First-principles data

r²SCAN+U gives MnP₂O₆ (manganese(II) metaphosphate) [C2/c, no. 15] a mean onsite force constant of the manganese atoms of 144 N/m, a mean onsite force constant of the phosphorus atoms of 1033 N/m and a mean onsite force constant of the oxygen atoms of 388 N/m.
r²SCAN+rVV10 gives Bi4SnTe7 [P-3m1] a mean onsite force constant of the bismuth atoms of 70 N/m, a mean onsite force constant of the tin atoms of 47 N/m and a mean onsite force constant of the tellurium atoms of 67 N/m.
r2SCAN meta-GGA gives Hf₂ON₂ [I4/mmm, no. 139] a mean onsite force constant of the hafnium atoms of 436 N/m, a mean onsite force constant of the oxygen atoms of 224 N/m and a mean onsite force constant of the nitrogen atoms of 274 N/m.
r²SCAN+rVV10 gives Ba₆N₂Te₃ [R3̄c, no. 167] a mean onsite force constant of the barium atoms of 66 N/m, a mean onsite force constant of the nitrogen atoms of 71 N/m and a mean onsite force constant of the tellurium atoms of 53 N/m.